DFT-LDA run on YRh2NiB [P4/mmm], ε = +2% along [100], all other strain components zero finished: average DOS within approximately ±0.2 eV of the Fermi level = 0.070 states/eV per atom
HSE06 hybrid DFT run on CdAgCu [I4mm] finished: heat of formation = -0.01 eV per atom
DFT-LDA run on MgTlAsCl6 [P312] finished: min. optical phonon freq. at Γ (imag. as negative) = 27.96 cm^-1
DFT-LDA run on RbNaPtC2 [P3m1] (remark: doubtful) finished: hole conductivity effective mass (directional harmonic mean) = 0.476 m_e
PBEsol+DMFT run on hexagonal Mn3Ge finished: largest long-lived d-shell local moment in the paramagnetic state = 3.087 Bohr magnetons, highest instantaneous on-site magnetic moment of the d electrons = 3.370 Bohr magnetons
SCAN+rVV10 run on In2AlNP2 [I-4m2] finished: mean atomic volume = 20.1 Å³ per atom
r2SCAN+D3(BJ) run on W2S3Te [P3m1], under uniaxial strain of +1% in the [11-20] direction finished: energy difference ΔE with respect to the unstrained lattice = 1.282 meV/atom, σ (uniaxial, tension positive) = 2.077 GPa
HSE06 hybrid DFT run on Ta2HfW5 [Pmm2] finished: theoretical electronic band gap = 0.00 eV
GGA-PBEsol run on BaRuAs2 [R-3m] finished: bulk resistivity at room temperature = 49.3 μΩ·cm
MACE-MPA-0 (machine-learned potential) run on C54 TiSi2 [Fddd], -2.4% uniaxial strain along [100] finished: min. optical phonon freq. at Γ (imag. as negative) = 186.3 cm^-1
rVV10 run on PtPdTe3S [P3m1] finished: min. optical phonon freq. at Γ (imag. as negative) = 37.39 cm^-1
r2SCAN+rVV10 run on Ba3Hf2PbO9 [P-3m1] finished: mean atomic volume = 14.8 Å³ per atom